First-principles data

We ran r2SCAN+U on F3MnO3W (space group #1) and found that its formation energy per atom is -2.47 eV/atom. We ran PBE on BeB4 (space group Cmc21) and found that its bulk modulus B0 is 221 GPa. When F4HgMg (space group #65) is calculated with HSE06, the formation energy per atom is -2.54 eV/atom. When Cd3ISbSe3Te (space group #186) is calculated with r2SCAN+D4, the formation energy per atom is -0.55 eV/atom.